We ran HSE06 on r²SCAN+rVV10 geometries on vacancy-compensated Gd-doped Hf₀.₅Zr₀.₅O₂ in the antipolar Pbca structure, 6.25% Gd on cation sites, 1.56% V_O on O sites (polar-phase (111) in-plane lattice, ε∥ = +1%, this phase in its lowest-energy epitaxial orientation, single quasirandom Hf₁₅Zr₁₅Gd₂O₆₃ supercell) (remark: not checked against measurements) and found that its total energy relative to the ferroelectric orthorhombic (Pca2_1) film is -5.1 meV per formula unit.

When t-phase ZrO₂ (space group P42/nmc) with 6.25 cation% Ce (polar-phase (001) in-plane lattice, ε∥ = -1%, this phase in its lowest-energy epitaxial orientation, single quasirandom Zr₃₀Ce₂O₆₄ supercell) is calculated with r²SCAN+rVV10 (remark: this method missed its lab check), the total energy relative to the ferroelectric orthorhombic (Pca2_1) film is 14.6 meV per formula unit.

We ran DFT (LDA) on polar Pca2₁ Hf₀.₅Zr₀.₅O₂ containing Ca on 3.12% of cation sites together with compensating O-site vacancies on 1.56% of O sites (polar-phase (111) in-plane lattice, ε∥ = +2%, this phase in its lowest-energy epitaxial orientation, single quasirandom Zr₁₆Hf₁₅CaO₆₃ supercell) (remark: not checked against measurements) and found that its total energy relative to the ferroelectric orthorhombic (Pca2_1) film is 0.0 meV per formula unit.

When t-phase HfO₂ (space group P42/nmc) with 6.25 cation% Ce (polar-phase (111) in-plane lattice, ε∥ = +2%, this phase in its lowest-energy epitaxial orientation, single quasirandom Hf₃₀Ce₂O₆₄ supercell) is calculated with HSE06 on r²SCAN+rVV10 geometries (remark: the same calculation in r2SCAN+rVV10 missed its lab check; the tetragonal cell is distorted, and is tetragonal only on average), the total energy relative to the ferroelectric orthorhombic (Pca2_1) film is 31.9 meV per formula unit.

When the antipolar Pbca phase of ZrO₂ (in-plane lattice fixed to the polar phase's (111) plane at +2% biaxial strain, most stable orientation of this phase) is calculated with DFT (LDA) (remark: not checked against measurements), the total energy relative to the ferroelectric orthorhombic (Pca2_1) film is -4.2 meV per formula unit.

When the tetragonal (P42/nmc) phase of ZrO₂ doped with Gd on 6.25% of cation sites, with 1.56% of the O sites vacant for charge compensation (polar-phase (111) in-plane lattice, ε∥ = -2%, this phase in its lowest-energy epitaxial orientation, single quasirandom Zr₃₀Gd₂O₆₃ supercell) is calculated with DFT (r2SCAN) (remark: the same calculation in r2SCAN+rVV10 missed its lab check; the polar phase is strongly distorted), the total energy relative to the ferroelectric orthorhombic (Pca2_1) film is -8.7 meV per formula unit.

We ran HSE06 on r²SCAN+rVV10 geometries on the polar o-phase of Hf₀.₅Zr₀.₅O₂ (Pca2₁) (polar-phase (111) in-plane lattice, ε∥ = 0%, this phase in its lowest-energy epitaxial orientation, single quasirandom Hf₁₆Zr₁₆O₆₄ supercell) (remark: not checked against measurements) and found that its total energy relative to the ferroelectric orthorhombic (Pca2_1) film is 0.0 meV per formula unit.

When monoclinic HfO₂, space group P21/c (in-plane lattice fixed to the polar phase's (101) plane at +2% biaxial strain, most stable orientation of this phase) is calculated with DFT (PBEsol) (remark: not checked against measurements), the total energy relative to the ferroelectric orthorhombic (Pca2_1) film is 12.8 meV per formula unit.

We ran r²SCAN+rVV10 on tetragonal (P42/nmc) HfO2 with Al on 6.25% of the cation sites and compensating vacancies on 1.56% of the O sites (clamped to the polar phase's (111) plane at +1% biaxial strain, in its own lowest orientation, one quasi-random Hf30Al2O63 cell) (remark: this method missed its lab check; the tetragonal cell is distorted, and is tetragonal only on average) and found that its total energy relative to the ferroelectric orthorhombic (Pca2_1) film is 26.1 meV per formula unit.

We ran DFT (r2SCAN) on polar Pca2₁ Hf₀.₅Zr₀.₅O₂ containing Y on 6.25% of cation sites together with compensating O-site vacancies on 1.56% of O sites (polar-phase (111) in-plane lattice, ε∥ = -1%, this phase in its lowest-energy epitaxial orientation, single quasirandom Hf₁₅Zr₁₅Y₂O₆₃ supercell) (remark: not checked against measurements) and found that its total energy relative to the ferroelectric orthorhombic (Pca2_1) film is -0.1 meV per formula unit.

When the tetragonal (P42/nmc) phase of HfO₂ doped with Ba on 3.12% of cation sites, with 1.56% of the O sites vacant for charge compensation (polar-phase (111) in-plane lattice, ε∥ = -3%, this phase in its lowest-energy epitaxial orientation, single quasirandom Hf₃₁BaO₆₃ supercell) is calculated with HSE06 on r²SCAN+rVV10 geometries (remark: the same calculation in r2SCAN+rVV10 missed its lab check; the tetragonal cell is distorted, and is tetragonal only on average), the total energy relative to the ferroelectric orthorhombic (Pca2_1) film is -3.7 meV per formula unit.

We ran DFT (PBEsol) on Ti:Hf₀.₅Zr₀.₅O₂ in the non-polar Pbcn phase, 6.25% Ti on cation sites (polar-phase (001) in-plane lattice, ε∥ = 0%, this phase in its lowest-energy epitaxial orientation, single quasirandom Hf₁₅Zr₁₅Ti₂O₆₄ supercell) (remark: not checked against measurements) and found that its total energy relative to the ferroelectric orthorhombic (Pca2_1) film is 80.7 meV per formula unit.